First-principles data

Calculations on fluorite-type platinum dialuminide (uniaxial strain ∥ [111]: +2.4%, transverse dimensions constant) with MS1 yield a mean density of states in a window of roughly ±0.2 eV centred on EF of 0.391 states/eV per atom, an average Fermi velocity of 10.04 10⁵ m/s, a strain energy of 6.474 meV/atom and a stress along the uniaxial loading direction (positive for tension) of 4.869 GPa.